Simulation summary

crystal	symmetry	system	method	remark	result
Ge₅Si₁₁	P1	conduction electrons	r2SCAN+SOC	The undoped crystal's own electrons and holes change the coefficient by 10 μV/K or more up to 10¹⁹ per cm³ at 900 K, and the second set's often at heavier doping and lower temperature too. Those values hang on the gap, and on giving electrons and holes the same relaxation time. r2SCAN usually makes a gap too narrow. HSE06 gives these bands a gap of 1.03 eV	Seebeck coefficient at 900 K (doping 1e+18 per cm³) -189 μV/K; Seebeck coefficient at 900 K (doping 1e+19 per cm³) -427 μV/K; Seebeck coefficient at 900 K (doping 1e+20 per cm³) -256 μV/K; Seebeck coefficient at 900 K (doping 1e+21 per cm³) -97 μV/K
BaBi₂Zn	I4/mmm	p-type conduction	r2SCAN+SOC	The undoped crystal's own electrons and holes change the coefficient by 10 μV/K or more up to 10²⁰ per cm³ at 300 K, up to 10²¹ at 600 K and up to 10²¹ at 900 K, and the second set's often at heavier doping and lower temperature too. Those values, of which some even have their sign reversed, hang on the overlap, and on giving electrons and holes the same relaxation time. r2SCAN can close a real gap. HSE06 gives these bands no gap	Seebeck coefficient at 900 K (doping 1e+18 per cm³) -19 μV/K; Seebeck coefficient at 900 K (doping 1e+19 per cm³) -18 μV/K; Seebeck coefficient at 900 K (doping 1e+20 per cm³) -10 μV/K; Seebeck coefficient at 900 K (doping 1e+21 per cm³) 34 μV/K
lanthanum fluoride selenide (LaSeF)	P6̄m2	p-type conduction	HSE06+SOC	-	Seebeck coefficient at 900 K (doping 1e+18 per cm³) 679 μV/K; Seebeck coefficient at 900 K (doping 1e+19 per cm³) 481 μV/K; Seebeck coefficient at 900 K (doping 1e+20 per cm³) 290 μV/K; Seebeck coefficient at 900 K (doping 1e+21 per cm³) 129 μV/K
γ-barium pentafluoroaluminate	-	conduction electrons	HSE06+SOC	-	Seebeck coefficient at 900 K (doping 1e+18 per cm³) -548 μV/K; Seebeck coefficient at 900 K (doping 1e+19 per cm³) -351 μV/K; Seebeck coefficient at 900 K (doping 1e+20 per cm³) -167 μV/K
AsIn₃Se₃	Pmn2₁	conduction electrons	HSE06+SOC	-	Seebeck coefficient at 900 K (doping 1e+18 per cm³) -374 μV/K; Seebeck coefficient at 900 K (doping 1e+19 per cm³) -190 μV/K; Seebeck coefficient at 900 K (doping 1e+20 per cm³) -63 μV/K
K2PtC2	P-3m1	electrons	HSE06+SOC	-	Seebeck coefficient at 900 K (doping 1e+18 per cm³) -615 μV/K; Seebeck coefficient at 900 K (doping 1e+19 per cm³) -424 μV/K; Seebeck coefficient at 900 K (doping 1e+20 per cm³) -233 μV/K; Seebeck coefficient at 900 K (doping 1e+21 per cm³) -78 μV/K
BiO₆TeY	P3̄1c	p-type conduction	r2SCAN+SOC	-	Seebeck coefficient at 900 K (doping 1e+18 per cm³) 590 μV/K; Seebeck coefficient at 900 K (doping 1e+19 per cm³) 393 μV/K; Seebeck coefficient at 900 K (doping 1e+20 per cm³) 212 μV/K; Seebeck coefficient at 900 K (doping 1e+21 per cm³) 92 μV/K
BaFS₂Sc	P4/mmm	conduction electrons	HSE06+SOC	-	Seebeck coefficient at 900 K (doping 1e+18 per cm³) -571 μV/K; Seebeck coefficient at 900 K (doping 1e+19 per cm³) -374 μV/K; Seebeck coefficient at 900 K (doping 1e+20 per cm³) -190 μV/K; Seebeck coefficient at 900 K (doping 1e+21 per cm³) -63 μV/K
MoO₆W	R3m	conduction electrons	HSE06+SOC	-	Seebeck coefficient at 900 K (doping 1e+18 per cm³) -760 μV/K; Seebeck coefficient at 900 K (doping 1e+19 per cm³) -562 μV/K; Seebeck coefficient at 900 K (doping 1e+20 per cm³) -365 μV/K; Seebeck coefficient at 900 K (doping 1e+21 per cm³) -188 μV/K
NaZn(CO₃)(OH)	Pc	p-type conduction	r2SCAN+SOC	-	Seebeck coefficient at 900 K (doping 1e+18 per cm³) 824 μV/K; Seebeck coefficient at 900 K (doping 1e+19 per cm³) 626 μV/K; Seebeck coefficient at 900 K (doping 1e+20 per cm³) 427 μV/K; Seebeck coefficient at 900 K (doping 1e+21 per cm³) 229 μV/K
Sr2Sc2O5	C2/m	electrons	r2SCAN+SOC	-	Seebeck coefficient at 900 K (doping 1e+18 per cm³) -705 μV/K; Seebeck coefficient at 900 K (doping 1e+19 per cm³) -507 μV/K; Seebeck coefficient at 900 K (doping 1e+20 per cm³) -312 μV/K; Seebeck coefficient at 900 K (doping 1e+21 per cm³) -145 μV/K
Cu₂O₂S₂Sr₂Zn	I4/mmm	p-type conduction	HSE06+SOC	-	Seebeck coefficient at 900 K (doping 1e+18 per cm³) 704 μV/K; Seebeck coefficient at 900 K (doping 1e+19 per cm³) 507 μV/K; Seebeck coefficient at 900 K (doping 1e+20 per cm³) 314 μV/K; Seebeck coefficient at 900 K (doping 1e+21 per cm³) 147 μV/K
BiCuF₂S	Cmcm	p-type conduction	r2SCAN+SOC	-	Seebeck coefficient at 900 K (doping 1e+18 per cm³) 794 μV/K; Seebeck coefficient at 900 K (doping 1e+19 per cm³) 596 μV/K; Seebeck coefficient at 900 K (doping 1e+20 per cm³) 399 μV/K; Seebeck coefficient at 900 K (doping 1e+21 per cm³) 211 μV/K
C₆H₄CuN₅	P1̄	conduction electrons	HSE06+SOC	The electrons are so heavy that they may hop rather than move in bands, which the calculation assumes	Seebeck coefficient at 900 K (doping 1e+18 per cm³) -804 μV/K; Seebeck coefficient at 900 K (doping 1e+19 per cm³) -606 μV/K; Seebeck coefficient at 900 K (doping 1e+20 per cm³) -407 μV/K; Seebeck coefficient at 900 K (doping 1e+21 per cm³) -209 μV/K
P-copper tungsten sulfide	-	conduction electrons	HSE06+SOC	-	Seebeck coefficient at 900 K (doping 1e+18 per cm³) -719 μV/K; Seebeck coefficient at 900 K (doping 1e+19 per cm³) -521 μV/K; Seebeck coefficient at 900 K (doping 1e+20 per cm³) -325 μV/K; Seebeck coefficient at 900 K (doping 1e+21 per cm³) -146 μV/K
Zn4B6O13	I-43m	holes	r2SCAN+SOC	-	Seebeck coefficient at 900 K (doping 1e+18 per cm³) 864 μV/K; Seebeck coefficient at 900 K (doping 1e+19 per cm³) 665 μV/K; Seebeck coefficient at 900 K (doping 1e+20 per cm³) 467 μV/K; Seebeck coefficient at 900 K (doping 1e+21 per cm³) 267 μV/K